DFT (PBEsol) gives Zr₃TiO₆Se₂ (Pm) (remark: doubtful: it includes the strain energy of another functional's geometry) an E_f of -2.74 eV per atom.